Simulation summary

gaseous RuH2(PF3)3 (name: dihydridotris(trifluorophosphine)ruthenium) was studied in r2SCAN-D4//ωB97X-D3(BJ) (remark: not checked against measurements), where its IE_v equals 9.66 eV, its first adiabatic ionization energy (cation relaxes to a rearranged structure) equals 8.11 eV, its vertical electron affinity equals 1.65 eV, its electron affinity (adiabatic) equals 2.36 eV and its negative-ion vertical detachment energy equals 3.10 eV.